Simulation summary

According to PBE+D4, CdCl₂ (R3̄m, #166) ((0001) biaxial strain, ε = +4.5%) has a ΔE vs. the undeformed cell of 18.97 meV per atom and a mean in-plane stress (negative in compression) of 2.583 GPa.
At the PET-OMAD-S (machine-learned potential) level, ScTlS₂ (P6₃/mmc, #194) ((101̄0) biaxial strain, ε = -1%) shows a ΔE vs. the undeformed cell of 1.610 meV per atom and a mean in-plane stress (negative in compression) of -1.162 GPa.
According to DFT (PBE), a 2D slab of SnO (biaxial strain ε∥ = +2%) has a ΔE vs. the undeformed cell of 5.478 meV per atom and a mean in-plane stress (σxx + σyy)/2 (negative in compression) of 1.352 N/m.
According to PW91, ordered In₀.₄Ga₀.₆As (R3m, #160) ((0001) biaxial strain, ε = +3%) has a ΔE vs. the undeformed cell of 16.44 meV per atom and a mean in-plane stress (negative in compression) of 3.160 GPa.
At the PET-OMat-S+D3(BJ) (machine-learned potential) level, Cd₆ZnS₇ (I4̄m2, #119) ((110) biaxial strain, ε = -2%) shows a ΔE vs. the undeformed cell of 3.280 meV per atom and a mean in-plane stress (negative in compression) of -1.085 GPa.
At the SevenNet-l3i5 (machine-learned potential) level, Y₃InN₄ (R3̄m, #166) (-2.4% uniaxial strain parallel to [0001]) shows a ΔE vs. the undeformed cell of 6.287 meV per atom and a stress along the uniaxial loading direction (positive for tension) of -5.787 GPa.
According to MACE-MPA-0 (machine-learned potential), Hf₃Nb₂C₅ (R3̄m, #166) ((0001) biaxial strain, ε = +1.6%) has a ΔE vs. the undeformed cell of 10.90 meV per atom and a mean in-plane stress (negative in compression) of 8.880 GPa.
At the PET-MAD-S 1.6+D3(BJ) (machine-learned potential) level, Ga₄Al₂SbPAs₄ (C2, #5) ((001) biaxial strain, ε = +1%) shows a ΔE vs. the undeformed cell of 1.483 meV per atom and a mean in-plane stress (negative in compression) of 1.024 GPa.
According to PET-OMat-S (machine-learned potential), a 2D slab of SnS₂ (uniaxially strained by -0.8% along a shortest lattice vector) has a ΔE vs. the undeformed cell of 0.548 meV per atom and a uniaxial stress as force per unit width (positive for tension) of -0.547 N/m.
At the GFN1-xTB (tight binding) level, a sheet of WTiMoS6 (+1% uniaxial strain in its plane, at right angles to a shortest lattice vector) shows a ΔE vs. the undeformed cell of 0.814 meV per atom and a uniaxial stress as force per unit width (positive for tension) of 0.646 N/m.
According to PET-OMAD-S (machine-learned potential), Ga₃N₂P (P3m1, #156) ((0001) biaxial strain, ε = -1.2%) has a ΔE vs. the undeformed cell of 3.300 meV per atom and a mean in-plane stress (negative in compression) of -3.150 GPa.
At the GFN1-xTB (tight binding) level, In₂Ga₂AlP₅ (R3m, #160) ((0001) biaxial strain, ε = -3.6%) shows a ΔE vs. the undeformed cell of 27.52 meV per atom and a mean in-plane stress (negative in compression) of -5.449 GPa.